First-principles data

HSE06 run on Ga2SiSe in I-42d, +3% shear deformation between [100] and [001] finished: theoretical band-gap energy = 1.62 eV